DFT results

the gas-phase reaction SnPh4 → SnPh3 + Ph was studied in PBE0-D3(BJ), where its interatomic distance from tin to the carbon atom of the leaving ligand in the reactant equals 2.135 Å, its total Wiberg-Mayer bond order to the leaving ligand equals 0.85, its k_rel (relaxed force constant) of the bond undergoing dissociation equals 225 N/m, its Q_Bader(L), L = leaving ligand, reactant geometry equals -0.41 e and its D_e to unrelaxed fragments equals 348 kJ mol⁻¹.
Within PBE0-D3(BJ), the gas-phase reaction SnMe3(NMe2) → SnMe2(NMe2) + Me is found to have an interatomic distance from tin to the carbon atom of the leaving ligand in the reactant of 2.152 Å, a total Wiberg-Mayer bond order to the leaving ligand of 0.84, a k_rel (relaxed force constant) of the bond undergoing dissociation of 205 N/m, a Q_Bader(L), L = leaving ligand, reactant geometry of -0.39 e and a D_e to unrelaxed fragments of 316 kJ mol⁻¹.
the gas-phase reaction SnH2Et2 → SnH2Et + Et was studied in PBE0-D3(BJ), where its interatomic distance from tin to the carbon atom of the leaving ligand in the reactant equals 2.156 Å, its total Wiberg-Mayer bond order to the leaving ligand equals 0.89, its k_rel (relaxed force constant) of the bond undergoing dissociation equals 205 N/m, its Q_Bader(L), L = leaving ligand, reactant geometry equals -0.36 e and its D_e to unrelaxed fragments equals 307 kJ mol⁻¹.
the gas-phase reaction SnMe(OMe)3 → Sn(OMe)3 + Me was studied in PBE0-D3(BJ), where its interatomic distance from tin to the carbon atom of the leaving ligand in the reactant equals 2.107 Å, its total Wiberg-Mayer bond order to the leaving ligand equals 0.90, its k_rel (relaxed force constant) of the bond undergoing dissociation equals 235 N/m, its Q_Bader(L), L = leaving ligand, reactant geometry equals -0.28 e and its D_e to unrelaxed fragments equals 334 kJ mol⁻¹.